compound & space group & case & functional & result \\
\hline
HfTi3Bi2P2 (hafnium titanium bismuth phosphide) & P3m1, No. 156 & - & HSE12s & density of states within about 0.2 eV of the Fermi level 0.265 states/eV per atom \\
Ru2IrO6 & P-3m1 & - & r2SCAN meta-GGA & density of states within about 0.2 eV of the Fermi level 0.345 states/eV per atom \\
Hf3Ta3Si4 & Amm2 & +2% uniaxial strain along [100], other dimensions held & GGA-PBEsol & density of states within about 0.2 eV of the Fermi level 0.310 states/eV per atom; energy relative to the unstrained cell 5.064 meV/atom; uniaxial stress, positive in tension 5.073 GPa \\
SrPd2AsP3 & Imm2 & -1.6% biaxial strain in the (010) plane & r2SCAN meta-GGA & density of states within about 0.2 eV of the Fermi level 0.149 states/eV per atom; energy relative to the unstrained cell 6.438 meV/atom; mean in-plane stress, positive in tension -3.342 GPa \\
As2La2SSc4 & Cm, No. 8 & - & WC & density of states within about 0.2 eV of the Fermi level 1.020 states/eV per atom \\
Pt2Se3Te3W & Cm, No. 8 & at 4 GPa & GAM & density of states within about 0.2 eV of the Fermi level 0.621 states/eV per atom \\
Y-Cu-Al compound Y3Cu4Al2 & C2/m, No. 12 & - & HSE06 hybrid DFT & density of states within about 0.2 eV of the Fermi level 0.530 states/eV per atom \\
PtSe2Te2V & P-6m2, No. 187 & - & DFT-LDA & density of states within about 0.2 eV of the Fermi level 0.778 states/eV per atom; spin polarisation near the Fermi level -6.04 %; largest spin moment on one atom 0.138 μB \\
WNi7 & Fm-3m & +2.4% uniaxial strain along [111], other dimensions held & HSE06 hybrid DFT & density of states within about 0.2 eV of the Fermi level 0.303 states/eV per atom; spin polarisation near the Fermi level -51.49 % \\
Se2TaTe2Zr & P-3m1, No. 164 & at 1 GPa & DFT-LDA & density of states within about 0.2 eV of the Fermi level 0.486 states/eV per atom \\
Ge2La2N2PdPt & P-4m2, No. 115 & [110] axis strained uniaxially by +1.6% & LAK & density of states within about 0.2 eV of the Fermi level 0.385 states/eV per atom \\
Zr2NbSi2 & P4/mbm & -3.6% uniaxial strain along [110] & SG4 & density of states within about 0.2 eV of the Fermi level 0.418 states/eV per atom; energy relative to the unstrained cell 20.58 meV/atom; uniaxial stress, positive in tension -10.38 GPa \\